compound & symmetry & case & functional & remark & result & experiment \\
\hline
orthorhombic HfZrCuAgSn4 & Pmm2, orthorhombic & (1,1) superlattice & optB88-vdW & - & density of states N(E) averaged over approximately E_F ± 0.4 eV 0.439 states/eV per atom & - \\
tetragonal UAsSe & P4/nmm, tetragonal & - & DFT (PBEsol) & - & density of states N(E) averaged over approximately E_F ± 0.4 eV 1.817 states/eV per atom; spin polarisation of the electronic states near the Fermi level 78.57 %; max. atomic spin moment m_s 1.975 μB & ordered moment 1.36 μB (for U, neutron diffraction) \\
Ti6SnPb & F4132 & 2 + 2 superlattice & DFT (r2SCAN) & - & density of states N(E) averaged over approximately E_F ± 0.4 eV 1.312 states/eV per atom & - \\
tetragonal Fe3Pd2Pt2Ni & I4mm, tetragonal & (1,1) superlattice & hybrid DFT (HSE06) & doubtful: the cells may be in different spin or electronic states, so their differences needn't come from the stated change & density of states N(E) averaged over approximately E_F ± 0.4 eV 0.247 states/eV per atom; spin polarisation of the electronic states near the Fermi level -14.14 %; max. atomic spin moment m_s 3.655 μB & - \\
Cu3AsSe4 & P-43m & - & DFT (r2SCAN) & - & density of states N(E) averaged over approximately E_F ± 0.4 eV 0.434 states/eV per atom & - \\
monoclinic Ir4In3Pb3 & P2/c, monoclinic & (2,2) superlattice & DFT (r2SCAN) & - & density of states N(E) averaged over approximately E_F ± 0.4 eV 0.429 states/eV per atom & - \\
monoclinic ZrSnS2TeSe & Pm, monoclinic & (2,2) superlattice & rVV10 & - & density of states N(E) averaged over approximately E_F ± 0.4 eV 0.283 states/eV per atom & - \\
cubic UCo4Sn & F-43m, cubic & - & DFT (r2SCAN) & - & density of states N(E) averaged over approximately E_F ± 0.4 eV 1.170 states/eV per atom & - \\
tetragonal La2Rh2B2CN & P4mm, tetragonal & (1,1) superlattice & hybrid DFT (HSE06) & - & density of states N(E) averaged over approximately E_F ± 0.4 eV 0.172 states/eV per atom & - \\
NbWGa & I4mm & - & PBEsol+SOC & - & density of states N(E) averaged over approximately E_F ± 0.4 eV 0.495 states/eV per atom & - \\
tetragonal Fe3Co2Ir2Cu & P4/mmm, tetragonal & (2,2) superlattice & DFT (r2SCAN) & - & density of states N(E) averaged over approximately E_F ± 0.4 eV 0.600 states/eV per atom; spin polarisation of the electronic states near the Fermi level -2.36 %; max. atomic spin moment m_s 3.217 μB & - \\
rhombohedral ZrWSe4 & R3m, rhombohedral & (1,1) superlattice & optB88-vdW & - & density of states N(E) averaged over approximately E_F ± 0.4 eV 0.295 states/eV per atom; G_Hill 21.51 GPa; Hill Young's modulus E_H 55.26 GPa; second-order elastic constant C11 132.5 GPa; second-order elastic constant C12 54.07 GPa; second-order elastic constant C13 11.09 GPa & - \\